Calculated properties

r2SCAN+rVV10 gives ordered PbGe$_{0.25}$Sn$_{0.75}$ (Cm) a density of states within about 0.2 eV of the Fermi level of 0.161 states/eV per atom.
DFT-PBE gives PbMg (Pmma) a density of states within about 0.2 eV of the Fermi level of 0.427 states/eV per atom and a mean Fermi velocity of 10.91 10⁵ m/s.
DFT-PBE gives LiLaAg4Ge4 (P4mm) a density of states within about 0.2 eV of the Fermi level of 0.433 states/eV per atom.
DFT-r2SCAN gives AuNaCl$_{2}$ (P4/mmm) (in the NaAgCl$_{2}$ lattice) (remark: doubtful) a density of states within about 0.2 eV of the Fermi level of 0.084 states/eV per atom.
DFT-PBE gives IrRu (P4/mmm) a density of states within about 0.2 eV of the Fermi level of 0.948 states/eV per atom and a mean Fermi velocity of 6.678 10⁵ m/s.
AM05+U predicts that PbCaFeBiO6 (F-43m) (remark: doubtful) has a density of states within about 0.2 eV of the Fermi level of 0.221 states/eV per atom and a spin polarisation near the Fermi level of 20.45 %.
DFT-PBE predicts that ZnCoOTe (R3m) ((0001) biaxial strain, ε$_{∥}$ = +1%, ε$_{⊥}$ = 0) has a density of states within about 0.2 eV of the Fermi level of 0.538 states/eV per atom, a mean Fermi velocity of 2.264 10⁵ m/s, an energy relative to the unstrained cell of 1.982 meV/atom and a mean in-plane stress, positive in tension of 1.910 GPa.
rSCAN gives WVN$_{2}$ (P4/mmm) a density of states within about 0.2 eV of the Fermi level of 0.608 states/eV per atom, a mean Fermi velocity of 3.901 10⁵ m/s, a spin polarisation near the Fermi level of 9.92 % and a largest spin moment on one atom of 1.835 μB.
DFT (LDA) predicts that CdI2-type FeBr$_{2}$ (+1% uniaxial deformation along [11$\bar{2}$0]) has a density of states within about 0.2 eV of the Fermi level of 0.849 states/eV per atom, a mean Fermi velocity of 1.250 10⁵ m/s, a spin polarisation near the Fermi level of -99.90 %, a largest spin moment on one atom of 3.313 μB, an energy relative to the unstrained cell of 0.606 meV/atom and a uniaxial stress, positive in tension of 0.633 GPa. When unstrained FeBr2 (hexagonal, P-3m1) is measured, the ordered moment is 4.4 μB (for Fe, neutron diffraction).
DFT-PBE predicts that TaNb2N3 (Cm) (-0.75% uniaxial strain along [010]) has a density of states within about 0.2 eV of the Fermi level of 0.080 states/eV per atom.
DFT (LDA) gives Sn$_{2}$WSe$_{6}$ (C2/m) a density of states within about 0.2 eV of the Fermi level of 0.532 states/eV per atom.
DFT-PBEsol predicts that Hg$_{2}$Pb$_{2}$SeTe$_{3}$ (Pm) (in the Cd$_{2}$Hg$_{2}$SeTe$_{3}$ lattice) (remark: doubtful) has a density of states within about 0.2 eV of the Fermi level of 0.073 states/eV per atom.
DFT-r2SCAN predicts that ordered W$_{0.5}$Mo$_{0.5}$ (Cmmm) (remark: doubtful: the k-mesh, or the interpolation on it, may be too coarse) has a density of states within about 0.2 eV of the Fermi level of 0.503 states/eV per atom.
rSCAN predicts that MoHfTi$_{2}$C$_{4}$ (C2/m) (+2.4% uniaxial deformation along [010]) has a density of states within about 0.2 eV of the Fermi level of 0.313 states/eV per atom.
DFT-PBE predicts that NbMo2Se4 (C2/m) has a density of states within about 0.2 eV of the Fermi level of 0.557 states/eV per atom.
LAK gives Ni3PdGe4 (Pm) (+4.5% shear strain between [001] and [010]) a density of states within about 0.2 eV of the Fermi level of 0.301 states/eV per atom.
DFT-PBE predicts that TiWO$_{4}$ (Imm2) (+3.6% biaxial strain parallel to (001)) has a density of states within about 0.2 eV of the Fermi level of 0.295 states/eV per atom.
WC gives NiCo$_{2}$Si$_{6}$ (P$\bar{3}$m1) a density of states within about 0.2 eV of the Fermi level of 0.227 states/eV per atom.
DFT-PBEsol gives CsCl-type CuY (in the YRh lattice) (remark: doubtful) a density of states within about 0.2 eV of the Fermi level of 0.554 states/eV per atom and a mean Fermi velocity of 6.108 10⁵ m/s.
DFT-PBE predicts that TaHfC$_{2}$ (R$\bar{3}$m) (+1.6% uniaxial deformation along [1$\bar{1}$00]) has a density of states within about 0.2 eV of the Fermi level of 0.281 states/eV per atom, a mean Fermi velocity of 7.333 10⁵ m/s, an energy relative to the unstrained cell of 4.395 meV/atom and a uniaxial stress, positive in tension of 7.426 GPa.
DFT-PBE gives AlB2-type HfB$_{2}$ (P6/mmm) a density of states within about 0.2 eV of the Fermi level of 0.100 states/eV per atom, a shear modulus (Hill average) of 242.9 GPa, a Young's modulus (Hill average) of 550.2 GPa, an elastic constant C11 of 596.2 GPa, an elastic constant C12 of 66.87 GPa and an elastic constant C13 of 119.8 GPa. When HfB2 (P6/mmm) is measured, the shear modulus is 223 GPa (ceramic) and the Young's modulus is 480 GPa (hexagonal).
DFT-r2SCAN predicts that MoW$_{2}$GeSi$_{5}$ (Cm) has a density of states within about 0.2 eV of the Fermi level of 0.082 states/eV per atom.
DFT-PBE predicts that Nb2ZrTi2N5 (Cm) has a density of states within about 0.2 eV of the Fermi level of 0.402 states/eV per atom.
LAK gives Al$_{2}$In$_{2}$Eu (Imm2) (remark: doubtful) a density of states within about 0.2 eV of the Fermi level of 0.263 states/eV per atom and a spin polarisation near the Fermi level of 17.27 %.
PBE+rVV10L predicts that NbPtS4 (P2/m) (on the lattice of VPtS4) has a density of states within about 0.2 eV of the Fermi level of 0.626 states/eV per atom.
WC gives Co$_{2}$MoSi (Fm$\bar{3}$m) (in the CrCo$_{2}$Si lattice) a density of states within about 0.2 eV of the Fermi level of 1.525 states/eV per atom, a mean Fermi velocity of 1.915 10⁵ m/s, a spin polarisation near the Fermi level of -41.88 % and a largest spin moment on one atom of 0.593 μB.
DFT-PBE predicts that TiTaRuCu (F-43m) (-0.8% biaxial strain in the (001) plane) has a density of states within about 0.2 eV of the Fermi level of 0.808 states/eV per atom, a mean Fermi velocity of 2.624 10⁵ m/s, an energy relative to the unstrained cell of 0.277 meV/atom and a mean in-plane stress, positive in tension of -0.241 GPa.
TPSS predicts that CuCo2AlO4 (C2/m) has a density of states within about 0.2 eV of the Fermi level of 0.309 states/eV per atom.
DFT-PBEsol predicts that ordered Ti$_{0.5}$Zr$_{0.5}$C (P6$_{3}$mc) (remark: doubtful) has a density of states within about 0.2 eV of the Fermi level of 0.075 states/eV per atom.
DFT-PBEsol predicts that Nb$_{2}$WC$_{3}$ (P$\bar{3}$m1) (-1% biaxial strain parallel to (0001)) has a density of states within about 0.2 eV of the Fermi level of 0.412 states/eV per atom.
RPBE gives rock-salt NbC (Fm$\bar{3}$m) (under 3 GPa) a density of states within about 0.2 eV of the Fermi level of 0.372 states/eV per atom and a mean Fermi velocity of 8.007 10⁵ m/s.
DFT-PBEsol gives ordered RuCl₀.₅Br₂.₅ (Amm2) a density of states within about 0.2 eV of the Fermi level of 0.697 states/eV per atom.